DFT results

Compound; Space group; Theory; net magnetization [μB/atom]
yttrium metaborate (YB3O6); Pca21; r2SCAN+rVV10; 0.00